Computed values

* Hf2ZrAs in Cmcm, orthorhombic: r2SCAN meta-GGA imaginary part of the interband dielectric function at 3 eV 15, imaginary part of the interband dielectric function at 5 eV 10